Calculated properties

CsKHCl (P4mm), uniaxial [001] strain of +2.4%, laterally clamped by DFT (PBEsol) -> static dielectric constant 6.5